A sheet of MnBi2Te4 [R-3m] (2 layers) was studied in rSCAN, where its magnetic moment per atom equals 0.71 μB per atom.